Computed values

r²SCAN+rVV10 predicts that isolated tantalum atom on a free-standing hexagonal BN monolayer with a single boron vacancy (saddle-point geometry for through-sheet diffusion) has an energy required to deform the sheet of 0.94 eV.
r²SCAN+rVV10 predicts that a lone P atom on a single substrate-free layer of pristine 2D h-BN (translocation transition state) (remark: bonds of the sheet break open; the guest pulls one of the sheet's atoms from its place) has a host-sheet strain energy E_strain of 10.97 eV and a total magnetic moment of 1 μB.
r²SCAN+rVV10 predicts that one W atom on free-standing pristine monolayer h-BN, at 6% biaxial tension (saddle-point geometry for through-sheet diffusion) has an energy required to deform the sheet of 9.82 eV.
r²SCAN+rVV10 predicts that one Fe atom on free-standing monolayer h-BN with a single B vacancy whose 3 rim atoms are replaced by O (at the transition state for passing through) has an energy required to deform the sheet of 2.78 eV.
r²SCAN+rVV10 gives one Li atom on free-standing monolayer h-BN with a six-atom hole (one ring) whose 6 rim atoms each carry one H (saddle-point geometry for through-sheet diffusion) an energy required to deform the sheet of 0.87 eV.
r²SCAN+rVV10 predicts that single Al adatom on a free-standing pristine GaS monolayer (saddle-point geometry for through-sheet diffusion) has an energy required to deform the sheet of 3.06 eV.
r²SCAN+rVV10 gives single Mn atom on S-deficient freestanding monolayer 1T-ZrS2, with a closest pair of S atoms removed from the top and bottom surfaces (saddle-point geometry for through-sheet diffusion) an energy required to deform the sheet of 1.12 eV.
r²SCAN+rVV10 gives one Pt atom on free-standing monolayer 1H-WSe2 with O in place of one Se of the upper face (at the transition state for passing through) an energy required to deform the sheet of 5.86 eV.
r²SCAN+rVV10 predicts that Ta/1H-WS2 monolayer with one upper-face S monovacancy (one Ta atom, no substrate) (saddle-point geometry for through-sheet diffusion) has an energy required to deform the sheet of 8.25 eV.
r²SCAN+rVV10 predicts that single Sc atom on unsupported single-vacancy (SV) graphene, one C removed and the 3 vacancy-edge atoms exchanged for N (saddle-point geometry for through-sheet diffusion) (remark: an electronic state is unsure; the saddle is unconfirmed) has an energy required to deform the sheet of 4.72 eV.
r²SCAN+rVV10 predicts that Fe (single atom) / free-standing pristine 1L 1T-PtS2 (saddle-point geometry for through-sheet diffusion) has an energy required to deform the sheet of 5.50 eV.
r²SCAN+rVV10 predicts that one Mg atom on a free-standing h-BN sheet, one layer thick, with a 21.8° grain boundary built from 5-7 dislocation cores with B-B bonds (saddle-point geometry for through-sheet diffusion) has an energy required to deform the sheet of 7.19 eV.
r²SCAN+rVV10 predicts that Al/1H-WSe2 monolayer with one upper-face Se monovacancy (one Al atom, no substrate) (saddle-point geometry for through-sheet diffusion) has an energy required to deform the sheet of 5.34 eV.
r²SCAN+rVV10 gives one V atom on free-standing monolayer h-BN with a single B vacancy (at the transition state for passing through) an energy required to deform the sheet of 0.84 eV.
r²SCAN+rVV10 gives Rh (single atom) / free-standing pristine 1L 1T-ZrS2 (saddle-point geometry for through-sheet diffusion) an energy required to deform the sheet of 3.14 eV.
r²SCAN+rVV10 gives single iridium adatom on suspended monolayer WSe2 (1H polytype) without defects (saddle-point geometry for through-sheet diffusion) an energy required to deform the sheet of 6.31 eV.